Simulation summary

DFT-PBEsol gives a (110) slab of La2H5 (space group #141) (3.9 Å film) a distance between the film's outermost nuclei of 2.345 Å and a shortest distance between two atoms of 2.281 Å. DFT (LDA) gives a (100) slab of MnAu3 (space group #139) (8.0 Å film) (remark: doubtful: it includes the strain energy of another functional's geometry) a surface energy of 1.91 J/m2. DFT-HSE06 predicts that FePtCu2 (space group #99) has a density of states within about 0.2 eV of the Fermi level of 0.325 states/eV per atom, a spin polarisation near the Fermi level of -31.99 % and a largest spin moment on one atom of 3.358 μB. PBEsol+D3 gives AgCuO2 (space group #14) (remark: doubtful: it includes the strain energy of another functional's geometry) an energy of formation of -0.45 eV/atom. DFT-r2SCAN gives the V_Cd^{0} defect in Cd2HgO3 (space group #8) (30-atom cell) a mean outward shift of the defect site's first shell of neighbours of 0.590 Å and a largest shift of a host atom of 1.130 Å. r2SCAN+rVV10 predicts that IrRh2Zn (space group I4/mmm) has a density of states within about 0.2 eV of the Fermi level of 0.675 states/eV per atom and a mean Fermi velocity of 3.838 10⁵ m/s. DFT-r2SCAN gives Pd9CuBi2 (space group #123) a density of states within about 0.4 eV of the Fermi level of 0.631 states/eV per atom. DFT-r2SCAN predicts that MnFeGe (space group #59) has a net moment of 1.83 μB/atom. DFT-r2SCAN gives the Ga_Hf^{0} defect (14-fold site) in Hf6CuGa2 (space group #189) (27-atom cell) a largest shift of a host atom of 0.130 Å. DFT-r2SCAN gives BeHg5Te6 (space group #8) a lattice constant a of 7.835 Å, a lattice constant b of 13.61 Å and a lattice constant c of 7.848 Å. vdW-DF2 predicts that Au7Bi (space group Fm-3m) has a density of states within about 0.4 eV of the Fermi level of 0.316 states/eV per atom. TASK gives Cu3Al2InSe6 (space group #5) a mean electron mass of 0.30 m_e. HSE06+D3(BJ) predicts that ordered Hf0.5Ti0.5S0.5Se1.5 (space group #156) has a density of states within about 0.4 eV of the Fermi level of 0.132 states/eV per atom. DFT-r2SCAN predicts that Sr2Cu3O5 (space group #65) has a density of states within about 0.2 eV of the Fermi level of 0.311 states/eV per atom. DFT-HSE06 predicts that the N_O defect (next to 1 Ti and 2 V) in TiVO4 (space group #109) (1 in 24) has a density of states within about 0.4 eV of the Fermi level of 0.000 states/eV per atom, a net spin moment of the cell of 5 μB and a largest spin moment on one atom of 0.850 μB. SevenNet-0 (machine-learned potential) predicts that Pt2AuZn7 (space group #156) has a volume of 17.0 Å³/atom. optPBE-vdW predicts that a (001) slab of CeSb (space group #225) (12.5 Å film) has a density of states within about 0.2 eV of the Fermi level of 3.008 states/eV per atom, a spin polarisation near the Fermi level of 89.51 % and a largest spin moment on one atom of 0.840 μB. AM05 predicts that a (110) slab of Sc2RuCo (space group #225) (8.8 Å film) has a density of states within about 0.2 eV of the Fermi level of 1.126 states/eV per atom. optB88-vdW gives Ag substituting for K (site 1 of 2) in K2PbZrSe4 (space group P2/m) (1 in 8) (remark: doubtful: it includes the strain energy of another functional's geometry) a substitution energy of 2.85 eV. DFT-PBEsol predicts that a (010) slab of CaNiAl (space group #57) (11.2 Å film) has a work function of 3.18 eV. r2SCAN+D3(BJ) predicts that a neutral I vacancy (next to 1 Mn and 2 Pb) in PbMn2I6 (space group C2/m) (36-atom cell, from the pure elements) has a defect formation energy of 2.71 eV. DFT-r2SCAN predicts that LaY3Ni4O10 (space group Pm) (remark: doubtful) has a hole mass (harmonic mean over directions) of 8.110 m_e. DFT-PBEsol gives a (100) slab of LaRhGa (space group #129) (10.7 Å film) a density of states within about 0.2 eV of the Fermi level of 0.859 states/eV per atom. DFT-r2SCAN gives the (010) surface of LaY5Bi6 (space group C2/m) (13.4 Å film) a density of states within about 0.2 eV of the Fermi level of 0.226 states/eV per atom.